Relaxed structures from a DFT study of an O vacancy near the interface of GeO2 on Ge(111)

They can include metastable forms and reference structures, such as a clean host or a free molecule. Learned potentials proposed many of the starting structures, and made any amorphous part.

A periodic cell (Ge238H8O127, charge +1, net moment 1 μB), relaxed in HSE06:
373
Lattice="10.0349 10.4286 0 -14.0489 10.4286 0 0.332 0.7601 27.855" pbc="T T T"
Ge -9.848 10.624 0.796
Ge 2.199 10.64 0.798
Ge -7.863 14.097 0.841
Ge 4.17 14.096 0.802
Ge -7.941 7.204 0.872
Ge 4.095 7.197 0.881
Ge -0.123 0.278 0.995
Ge 2.095 3.592 0.979
Ge -0.016 7.128 1.002
Ge -2.125 10.714 1.003
Ge 0.085 14.041 0.964
Ge -2.03 17.57 0.973
Ge -1.949 3.732 1.147
Ge -3.955 14.164 1.14
Ge -3.875 7.253 1.217
Ge 6.131 10.637 1.176
Ge -5.913 10.651 1.185
Ge -5.881 17.687 1.223
Ge -12.011 9.545 1.487
Ge 0.037 9.543 1.476
Ge -5.946 6.012 1.619
Ge 2.092 5.997 1.617
Ge -7.952 16.447 1.633
Ge 0.081 16.443 1.603
Ge -9.884 12.935 1.661
Ge 2.152 12.949 1.652
Ge 0.066 2.555 1.847
Ge -7.952 9.456 1.797
Ge 4.088 9.454 1.795
Ge -1.936 12.994 1.843
Ge -5.948 12.989 1.875
Ge 6.085 12.982 1.851
Ge -1.938 6.015 1.999
Ge -3.941 16.448 1.99
Ge -3.953 9.515 2.054
Ge 8.091 9.516 2.065
Ge 0.075 9.524 4.048
Ge -5.943 6.007 4.12
Ge 2.077 6.009 4.11
Ge -11.969 9.524 4.059
Ge -9.924 12.955 4.147
Ge 2.119 12.964 4.139
Ge -7.951 16.44 4.13
Ge 0.07 16.449 4.101
Ge -7.948 9.496 4.241
Ge 4.093 9.497 4.239
Ge 0.086 2.548 4.28
Ge -5.956 13.007 4.306
Ge -1.92 12.984 4.275
Ge 6.084 13 4.288
Ge -1.927 6.011 4.403
Ge -3.936 9.506 4.441
Ge -3.931 16.446 4.399
Ge 8.11 9.507 4.45
Ge 2.079 15.295 4.947
Ge 4.088 4.86 4.952
Ge -9.984 8.34 4.971
Ge 2.058 8.335 4.96
Ge -11.937 11.807 5.005
Ge 0.107 11.812 4.989
Ge -3.983 4.885 5.1
Ge 0.121 4.862 5.078
Ge -5.968 8.296 5.064
Ge 6.075 8.302 5.07
Ge -1.878 8.365 5.09
Ge -7.951 11.816 5.058
Ge 4.09 11.818 5.052
Ge -3.939 11.859 5.104
Ge 8.101 11.858 5.11
Ge -5.988 15.323 5.107
Ge -1.882 15.3 5.07
Ge -3.883 18.796 5.107
Ge 4.079 4.862 7.42
Ge 2.069 8.339 7.446
Ge 2.073 15.295 7.416
Ge -3.98 4.888 7.546
Ge 0.107 4.854 7.52
Ge -9.974 8.343 7.462
Ge -5.97 8.317 7.513
Ge 6.076 8.323 7.518
Ge -1.912 8.357 7.545
Ge -11.951 11.812 7.486
Ge -7.95 11.832 7.503
Ge 0.095 11.82 7.465
Ge 4.098 11.834 7.499
Ge -3.948 11.859 7.53
Ge 8.098 11.856 7.54
Ge -1.892 15.293 7.51
Ge -5.988 15.324 7.554
Ge -3.914 18.788 7.567
Ge 0.069 0.265 8.338
Ge 2.12 3.703 8.327
Ge -1.944 3.752 8.314
Ge -7.979 7.157 8.302
Ge 0.091 7.169 8.308
Ge 4.066 7.16 8.29
Ge -9.941 10.668 8.298
Ge -5.944 10.651 8.292
Ge -1.935 10.695 8.294
Ge 2.101 10.665 8.268
Ge 6.102 10.656 8.304
Ge 0.114 14.136 8.32
Ge -8.003 14.151 8.33
Ge -3.941 14.189 8.293
Ge 4.041 14.152 8.326
Ge -1.91 17.598 8.332
Ge -3.953 7.206 8.36
Ge -5.959 17.641 8.375
Ge 0.079 7.165 10.744
Ge -5.941 10.658 10.739
Ge -1.95 10.714 10.736
Ge 2.122 10.677 10.713
Ge -3.953 14.204 10.727
Ge 2.127 3.719 10.801
Ge -1.965 3.761 10.754
Ge -7.968 7.147 10.769
Ge -3.981 7.203 10.836
Ge 4.083 7.156 10.754
Ge -9.92 10.682 10.752
Ge 6.116 10.663 10.755
Ge 10.09 10.71 10.794
Ge -8.023 14.15 10.791
Ge 0.122 14.154 10.794
Ge 4.022 14.153 10.786
Ge -1.916 17.588 10.774
Ge -5.982 17.638 10.852
Ge -11.947 9.515 11.422
Ge 0.086 9.523 11.373
Ge -5.969 13.009 11.441
Ge 0.065 2.642 11.544
Ge -7.931 9.466 11.538
Ge 4.112 9.479 11.512
Ge 6.046 13.001 11.498
Ge -1.936 13.057 11.508
Ge 2.083 6.047 11.633
Ge -1.945 6.07 11.604
Ge -3.932 9.541 11.622
Ge -3.949 16.498 11.62
Ge -5.993 6.014 11.703
Ge 8.101 9.532 11.688
Ge 2.078 12.939 11.7
Ge -9.966 12.951 11.748
Ge -7.997 16.442 11.694
Ge 0.082 16.462 11.689
Ge -11.952 9.486 13.809
Ge 0.077 9.505 13.757
Ge -5.975 13.043 13.844
Ge 4.155 9.459 13.946
Ge 6.05 13.024 13.918
Ge -1.941 13.092 13.938
Ge 0.077 2.7 13.981
Ge -7.898 9.439 13.979
Ge -1.985 6.054 14.058
Ge 2.065 6.073 14.113
Ge -3.937 9.556 14.104
Ge -3.99 16.481 14.077
Ge -6.012 5.952 14.214
Ge 8.105 9.539 14.191
Ge 2.084 12.873 14.221
Ge -8.023 16.376 14.2
Ge 0.04 16.491 14.188
Ge -9.982 12.867 14.294
Ge -3.969 11.96 14.648
Ge -1.857 8.409 14.702
Ge 2.07 8.477 14.697
Ge -12.136 11.724 14.729
Ge -7.812 11.731 14.748
Ge -0.062 11.746 14.686
Ge 8.084 11.967 14.67
Ge -3.941 4.84 14.849
Ge -9.971 8.469 14.804
Ge 4.198 11.705 14.842
Ge -5.955 15.26 14.827
Ge -3.846 18.825 14.781
Ge 0.035 5.012 14.926
Ge -5.895 8.311 14.899
Ge 6.092 8.288 14.925
Ge -2.004 15.36 14.917
Ge 3.949 4.777 15.039
Ge 1.959 15.175 15.048
O -7.151 11.23 16.33
O -4.02 12.514 16.348
O 7.906 12.533 16.349
H -5.807 15.098 16.336
H -3.766 4.75 16.356
O 1.993 9.061 16.412
O -12.804 11.477 16.369
O -0.63 11.511 16.399
O -1.356 8.609 16.459
O -10.102 8.931 16.54
O 4.556 11.104 16.499
O -3.332 18.979 16.504
O -5.576 8.326 16.668
O 6.109 8.271 16.715
O 3.622 4.757 16.81
O 1.802 14.768 16.788
Ge -1.266 10.145 17.241
O -8.025 7.285 17.313
Ge -3.261 20.518 17.316
Ge 0.104 5.529 17.364
Ge -1.783 15.665 17.358
O -7.723 16.029 17.745
O -0.535 16.851 17.665
O -5.738 5.714 17.817
Ge -9.607 7.838 17.813
O 9.136 10.362 17.819
O 4.711 13.49 17.75
Ge 5.442 7.136 17.912
Ge -6.382 7.335 17.855
Ge 8.208 11.832 17.898
Ge -3.846 11.897 17.942
O -1.539 5.623 17.952
O 0.786 7.03 18.041
Ge 1.454 8.587 17.967
O -2.777 10.489 17.999
Ge -7.036 11.674 17.992
Ge 5.035 11.803 18.011
O -0.859 14.276 17.983
O -7.719 13.269 18.098
Ge 2.843 4.075 18.218
O 1.13 4.343 18.162
Ge 0.865 14.335 18.174
O -3.166 16.199 18.272
O 0.162 9.906 18.437
O -10.971 12.784 18.389
O 1.282 12.648 18.55
O -12.148 10.084 18.623
O -5.409 11.534 18.593
O 6.645 11.475 18.564
O -0.934 2.614 18.765
O -7.937 10.477 18.839
Ge -7.23 14.763 18.835
Ge 4.815 14.833 18.838
O -3.083 13.155 18.861
O -5.502 14.785 18.959
O 2.721 8.727 19.135
O -3.507 7.374 19.167
Ge -2.534 5.929 19.343
O 4.076 11.242 19.336
O -3.589 4.548 19.402
O -9.632 8.427 19.445
Ge -4.46 16.111 19.419
O -5.374 17.598 19.357
O 5.861 7.753 19.508
O -6.235 7.931 19.478
Ge 0.553 11.431 19.526
Ge -11.583 11.522 19.452
O 1.344 15.312 19.544
O 3.538 4.952 19.564
Ge -8.967 9.906 20.101
Ge 3.204 10.047 20.193
O -0.993 11.712 20.195
Ge -4.683 8.02 20.29
O 3.931 14.496 20.295
Ge -6.642 18.323 20.312
Ge -0.287 2.539 20.38
O 7.715 9.6 20.381
O -10.239 11.041 20.437
Ge -2.249 12.927 20.372
O -7.897 14.797 20.445
O 1.171 1.606 20.477
O -4.347 9.704 20.451
O 1.681 10.792 20.648
O -1.75 6.171 20.853
Ge 2.376 14.964 20.901
O 0.176 4.099 20.952
O -1.555 14.383 20.991
Ge -9.539 15.069 20.974
O -3.94 15.862 21.048
O 8.45 12.292 21.316
O -3.492 12.33 21.423
O 4.038 9.504 21.582
O -8.081 9.68 21.567
O -4.785 7.029 21.736
Ge 7.919 10.685 21.714
O -1.45 17.104 21.684
Ge -0.502 5.445 21.826
O 0.774 6.67 21.803
Ge -4.1 10.749 21.81
O -10.139 13.711 21.878
O 1.739 13.65 21.852
Ge -2.424 15.645 21.882
O 2.567 16.379 21.884
O -6.751 17.507 21.863
O 4.578 6.042 21.993
O 9.249 9.97 22.59
O 6.432 10.81 22.601
O -1.675 19.911 22.556
O 0.318 9.454 22.659
O -2.782 9.977 22.651
O -5.598 10.902 22.665
Ge -6.121 6.599 22.788
Ge 5.954 6.648 22.885
Ge -1.12 18.288 22.907
Ge 0.966 7.871 23.032
H -1.003 5.072 23.198
Ge -8.117 9.017 23.177
O -9.465 7.916 23.292
Ge 3.995 9.05 23.269
H -2.672 15.249 23.315
O -11.956 12.204 23.384
O 0.003 12.171 23.412
O 2.623 8.008 23.502
O -6.708 8.056 23.529
H 6.6 11.102 23.506
Ge -10.667 13.368 23.495
Ge 1.267 13.368 23.498
H -5.442 11.113 23.595
O 5.38 8.089 23.683
Ge -11.963 10.55 23.924
O -5.636 5.412 24.005
Ge 0.059 10.534 24.009
O -7.637 15.846 24.07
O 2.757 4.392 24.236
O 0.64 14.832 24.207
O -2.078 17.852 24.305
Ge -4.862 20.195 24.297
O -0.045 7.397 24.373
Ge -2.852 9.747 24.357
O -8.031 10.258 24.407
O 4.029 10.401 24.377
O -9.383 12.761 24.523
O 2.581 12.823 24.523
O -3.306 8.095 24.558
O -5.305 18.547 24.56
O -3.309 20.634 24.902
O -1.307 10.163 24.996
O -4.033 10.857 24.994
O 8.01 10.872 24.951
O -10.715 10.28 25.112
O 1.333 10.332 25.182
Ge -9.235 11.176 25.272
Ge 2.804 11.25 25.285
Ge -5.883 5.45 25.749
O -2.109 3.072 25.78
O -4.081 13.521 25.759
Ge 0.875 15.473 25.81
Ge -7.863 15.884 25.811
Ge -1.602 17.195 25.829
Ge 2.931 5.008 25.851
O -0.161 5.064 25.926
O -2.842 5.737 25.901
Ge 0.423 6.703 25.881
O -2.171 15.55 25.916
O -4.851 16.192 25.904
O 2.145 6.552 26.019
O 0.121 17.034 25.962
Ge -3.575 7.296 26.063
Ge -5.574 17.757 26.068
O 2.49 15.934 26.187
O 4.53 5.478 26.289
O -5.275 6.993 26.3
O -7.267 17.44 26.341
Ge -3.923 11.902 26.384
Ge 8.115 11.873 26.372
Ge -1.718 4.574 26.587
Ge -3.72 15.029 26.576
O -7.207 14.684 26.916
O 4.784 14.677 26.869
O -8.904 11.361 26.958
O 3.165 11.437 26.963
O 2.375 3.917 27.084
O -0.161 7.727 27.139
O 0.351 14.39 27.064
O -2.166 18.215 27.101
O -0.378 1.293 27.176
H -7.627 8.109 27.208
H 4.407 8.098 27.218
O -2.382 11.746 27.188
O -5.339 11.435 27.276
O 6.712 11.372 27.268
O -3.125 8.351 27.354
O -5.119 18.803 27.366

A periodic cell (Ge238H8O127), relaxed in HSE06:
373
Lattice="10.0349 10.4286 0 -14.0489 10.4286 0 0.332 0.7601 27.855" pbc="T T T"
Ge -9.852 10.629 0.798
Ge 2.193 10.628 0.814
Ge -7.863 14.102 0.816
Ge 4.182 14.111 0.82
Ge -7.935 7.213 0.876
Ge 4.105 7.21 0.877
Ge 0.094 14.047 0.944
Ge -0.127 0.289 0.993
Ge 2.096 3.615 0.956
Ge -0.012 7.145 0.992
Ge -2.132 10.717 0.999
Ge -2.016 17.57 0.983
Ge -1.942 3.743 1.139
Ge -3.949 14.172 1.134
Ge -3.865 7.265 1.225
Ge -5.911 10.656 1.183
Ge 6.129 10.657 1.184
Ge -5.876 17.689 1.218
Ge -12.013 9.548 1.486
Ge 0.029 9.55 1.495
Ge -5.938 6.026 1.629
Ge 2.097 6.014 1.609
Ge -9.887 12.945 1.643
Ge 2.158 12.949 1.641
Ge -7.947 16.447 1.625
Ge 0.093 16.443 1.608
Ge 0.075 2.567 1.839
Ge -7.951 9.465 1.8
Ge 4.093 9.46 1.808
Ge -1.929 13 1.831
Ge -5.945 12.997 1.865
Ge 6.095 12.998 1.867
Ge -1.928 6.023 1.997
Ge -3.934 16.453 1.991
Ge -3.953 9.524 2.065
Ge 8.088 9.52 2.058
Ge -5.937 6.012 4.126
Ge 2.084 6.016 4.103
Ge -11.967 9.524 4.057
Ge 0.075 9.526 4.062
Ge -9.921 12.957 4.133
Ge 2.123 12.961 4.132
Ge -7.944 16.436 4.123
Ge 0.078 16.445 4.102
Ge -7.943 9.498 4.244
Ge 4.101 9.496 4.25
Ge 0.094 2.555 4.273
Ge -5.947 13.006 4.302
Ge -1.912 12.985 4.266
Ge 6.092 13.007 4.302
Ge -1.918 6.016 4.403
Ge 8.113 9.507 4.446
Ge -3.926 16.445 4.398
Ge -3.929 9.509 4.452
Ge 4.092 4.859 4.945
Ge 2.086 15.291 4.947
Ge -9.981 8.337 4.968
Ge 2.061 8.336 4.968
Ge -11.932 11.808 5
Ge 0.111 11.814 4.996
Ge -3.975 4.892 5.108
Ge 0.132 4.869 5.076
Ge -5.963 8.298 5.074
Ge 6.082 8.294 5.072
Ge -1.873 8.366 5.106
Ge -7.947 11.819 5.054
Ge 4.094 11.819 5.056
Ge -3.925 11.862 5.113
Ge 8.113 11.86 5.107
Ge -5.982 15.32 5.108
Ge -1.876 15.298 5.072
Ge -3.88 18.794 5.105
Ge 4.084 4.855 7.412
Ge 2.078 15.287 7.415
Ge 0.122 4.86 7.518
Ge -9.97 8.332 7.457
Ge -5.962 8.311 7.523
Ge 2.072 8.334 7.455
Ge 6.083 8.309 7.519
Ge -11.946 11.808 7.481
Ge -7.942 11.828 7.5
Ge 0.099 11.817 7.474
Ge 4.1 11.828 7.504
Ge -3.925 11.852 7.545
Ge 8.111 11.855 7.535
Ge -1.886 15.288 7.514
Ge -3.972 4.889 7.554
Ge -1.903 8.352 7.564
Ge -5.979 15.317 7.555
Ge -3.911 18.78 7.565
Ge 0.077 0.256 8.336
Ge 2.127 3.697 8.328
Ge -1.927 3.756 8.303
Ge -7.975 7.148 8.3
Ge 4.068 7.147 8.293
Ge 0.1 7.168 8.337
Ge -5.93 10.65 8.288
Ge 6.114 10.647 8.285
Ge -9.937 10.657 8.286
Ge -1.914 10.684 8.336
Ge 2.1 10.659 8.28
Ge -7.997 14.146 8.325
Ge 0.12 14.133 8.33
Ge 4.045 14.148 8.327
Ge -3.933 14.185 8.305
Ge -1.908 17.593 8.336
Ge -3.944 7.203 8.38
Ge -5.951 17.631 8.384
Ge -1.939 3.767 10.738
Ge -9.915 10.658 10.735
Ge -5.917 10.653 10.732
Ge 2.121 10.664 10.726
Ge 6.128 10.65 10.728
Ge -3.945 14.194 10.74
Ge 2.134 3.705 10.802
Ge -7.965 7.133 10.766
Ge 4.079 7.135 10.756
Ge 0.095 7.154 10.78
Ge -1.914 10.689 10.791
Ge 10.098 10.691 10.791
Ge -8.019 14.142 10.784
Ge 0.129 14.147 10.806
Ge 4.025 14.143 10.785
Ge -1.914 17.577 10.78
Ge -3.967 7.197 10.859
Ge -5.976 17.623 10.865
Ge -11.941 9.501 11.436
Ge -5.969 13.001 11.441
Ge 6.075 12.997 11.437
Ge 0.073 2.62 11.535
Ge -7.911 9.459 11.506
Ge 0.124 9.495 11.482
Ge 4.125 9.468 11.476
Ge -1.928 13.047 11.526
Ge -1.931 6.06 11.639
Ge -3.941 16.486 11.645
Ge -5.987 6.004 11.701
Ge 2.091 6.019 11.674
Ge -3.921 9.536 11.652
Ge 8.102 9.524 11.689
Ge -9.959 12.922 11.718
Ge 2.082 12.925 11.714
Ge -7.998 16.431 11.698
Ge 0.082 16.457 11.702
Ge -11.953 9.47 13.829
Ge -5.978 13.034 13.842
Ge 6.066 13.02 13.837
Ge -7.867 9.429 13.936
Ge 0.141 9.45 13.891
Ge 4.159 9.45 13.894
Ge 0.065 2.664 13.969
Ge -1.93 13.078 13.955
Ge -1.977 6.047 14.102
Ge -3.917 9.555 14.137
Ge -3.983 16.463 14.11
Ge -6.018 5.935 14.208
Ge 2.052 6.032 14.164
Ge 8.09 9.528 14.194
Ge -9.974 12.813 14.244
Ge 2.06 12.855 14.239
Ge -8.04 16.362 14.204
Ge 0.027 16.499 14.204
Ge -12.141 11.708 14.733
Ge -7.803 11.704 14.746
Ge -0.086 11.707 14.748
Ge 4.218 11.719 14.741
Ge -3.973 11.97 14.667
Ge 8.066 11.957 14.681
Ge -3.948 4.812 14.81
Ge -1.847 8.401 14.785
Ge 2.175 8.419 14.814
Ge -9.935 8.49 14.784
Ge -5.97 15.253 14.825
Ge -3.863 18.82 14.789
Ge -5.886 8.294 14.889
Ge 6.071 8.287 14.917
Ge 3.951 4.696 15.01
Ge 0.013 4.936 14.965
Ge 1.941 15.168 15.03
Ge -1.996 15.335 14.963
H -3.797 4.642 16.316
O -7.178 11.203 16.343
O 4.843 11.231 16.339
O -4.12 12.589 16.337
O 7.93 12.579 16.349
H -5.848 15.095 16.336
O -12.777 11.487 16.392
O -0.753 11.486 16.399
O -1.439 8.592 16.528
O 2.433 8.835 16.54
O -9.904 9.063 16.494
O -3.434 19.022 16.524
O -5.648 8.302 16.669
O 6.014 8.281 16.7
O 1.712 14.752 16.749
O 3.703 4.47 16.771
O -8.073 7.152 17.343
Ge -1.329 10.126 17.345
Ge -3.302 20.552 17.339
Ge 0.304 5.312 17.412
Ge -1.793 15.738 17.4
O -0.779 17.155 17.443
O 1.621 6.472 17.518
O -5.76 5.628 17.678
O -7.987 16.11 17.728
Ge -6.411 7.241 17.823
Ge -9.6 7.896 17.761
Ge 5.251 7.243 17.907
Ge 2.791 7.706 17.852
O -2.956 10.477 17.885
O 9.127 10.476 17.901
Ge -3.89 11.949 17.925
Ge 8.164 11.929 17.932
O -7.766 13.351 17.945
Ge 4.977 11.712 17.991
Ge -7.073 11.752 17.978
O 4.342 13.333 18.045
O 1.163 3.938 18.122
Ge 2.898 3.873 18.191
Ge 0.921 14.299 18.215
O -0.802 14.524 18.21
O -3.218 16.249 18.27
O -1.037 5.926 18.362
O -10.8 12.62 18.489
O 1.184 12.6 18.485
O -12.16 10.014 18.619
O -0.173 10.009 18.64
O 6.595 11.626 18.617
O -5.461 11.698 18.626
Ge -7.343 14.84 18.734
O -1.035 2.726 18.836
O -3.442 4.484 18.816
O -3.004 13.159 18.806
Ge 4.859 14.821 18.761
O -5.612 14.918 18.808
O -7.965 10.606 18.902
O 4.065 10.57 18.899
O -3.416 7.266 19.298
Ge -4.571 16.215 19.343
O -5.496 17.698 19.262
Ge -2.442 5.81 19.373
O -9.57 8.423 19.41
O 2.472 8.387 19.436
O 3.493 4.865 19.519
O -6.195 7.775 19.459
O 5.737 7.802 19.499
Ge -11.572 11.411 19.499
Ge 0.441 11.395 19.513
O 1.589 15.251 19.525
Ge -8.942 9.891 20.124
Ge 3.085 9.865 20.131
Ge -4.666 7.965 20.3
Ge 7.299 7.954 20.266
O 1.136 1.541 20.433
Ge -0.271 2.549 20.394
O -4.411 9.675 20.37
O 7.606 9.656 20.376
Ge -2.283 12.997 20.391
O -7.936 14.756 20.375
O 4.244 14.852 20.395
O 1.728 10.869 20.55
O -0.88 11.984 20.463
O -10.298 10.888 20.558
Ge -9.571 15.012 20.93
Ge 2.586 15.022 20.925
O 0.276 4.057 21.042
O -2.068 5.59 21.046
O -4.142 15.99 21.002
O -1.761 14.505 21.054
O -3.596 12.332 21.326
O 8.472 12.307 21.351
O -8.01 9.602 21.548
O 4.011 9.642 21.575
O 0.454 6.742 21.713
Ge -4.168 10.742 21.716
Ge 7.869 10.72 21.716
O -1.634 17.201 21.678
O -6.833 17.529 21.802
Ge -0.576 5.319 21.91
O 4.533 5.991 21.939
O -4.792 7.163 21.853
O -10.147 13.667 21.873
O 2.062 13.669 21.891
Ge -2.652 15.767 21.881
O 2.577 16.444 21.917
O 0.238 9.524 22.591
O 9.175 9.949 22.586
O -2.854 9.977 22.577
O -5.644 10.879 22.615
O 6.394 10.881 22.615
O -1.793 19.967 22.596
Ge 5.891 6.633 22.835
Ge -6.134 6.662 22.851
Ge 0.824 7.913 22.93
Ge -1.221 18.345 22.907
O -9.557 7.968 23.24
Ge -8.167 9.021 23.182
Ge 3.902 9.03 23.198
H -0.872 4.958 23.342
O 2.514 7.977 23.294
H -2.96 15.432 23.318
O -12.018 12.255 23.414
O 0.126 12.265 23.363
H -5.465 11.131 23.53
H 6.576 11.148 23.525
Ge -10.707 13.397 23.494
Ge 1.436 13.404 23.488
O 5.271 8.046 23.635
O -6.8 8.052 23.655
Ge 0.057 10.625 23.935
O -5.649 5.447 24.045
Ge -12.035 10.604 23.963
O -7.669 15.855 24.038
O 2.738 4.445 24.202
O 0.808 14.875 24.188
Ge -2.874 9.807 24.288
O -2.115 17.888 24.34
Ge -4.921 20.209 24.295
O -0.097 7.469 24.35
O -8.114 10.305 24.367
O 3.979 10.295 24.404
O -3.248 8.144 24.564
O -9.444 12.803 24.557
O 2.663 12.806 24.588
O -5.329 18.552 24.557
O -1.349 10.338 24.892
O -3.39 20.69 24.925
O -4.072 10.876 24.968
O 7.954 10.883 24.966
O 1.291 10.337 25.134
O -10.787 10.331 25.151
Ge -9.291 11.206 25.279
Ge 2.791 11.201 25.295
O -2.078 3.106 25.761
Ge 2.909 5.061 25.818
Ge -5.86 5.497 25.789
Ge 0.418 6.775 25.841
O -4.08 13.527 25.761
Ge 0.933 15.499 25.805
Ge -7.885 15.896 25.781
Ge -1.585 17.194 25.826
O -0.152 5.129 25.918
O -2.833 5.776 25.905
O -2.157 15.55 25.91
O -4.842 16.193 25.893
O 0.142 17.046 25.916
O 2.143 6.618 25.954
Ge -3.542 7.347 26.063
Ge -5.575 17.752 26.061
O 4.512 5.506 26.271
O -5.243 7.047 26.311
O 2.523 15.968 26.283
O -7.27 17.439 26.328
Ge -3.931 11.9 26.37
Ge 8.104 11.906 26.368
Ge -1.703 4.61 26.576
Ge -3.708 15.035 26.57
O -7.231 14.692 26.886
O 4.825 14.717 26.891
O 3.142 11.34 26.98
O -8.914 11.357 26.958
O 0.36 14.415 27.041
O 2.348 3.974 27.055
O -0.144 7.785 27.122
O -2.139 18.203 27.113
O -0.394 1.315 27.181
H -7.62 8.124 27.213
H 4.418 8.12 27.215
O -2.396 11.735 27.184
O -5.342 11.433 27.274
O 6.695 11.44 27.274
O -3.096 8.383 27.371
O -5.116 18.795 27.36
